[r2SCAN meta-GGA] Pd diffusion in bulk hcp Ru (remark: this method missed its lab check): activation energy including any defect formation = 4.98 eV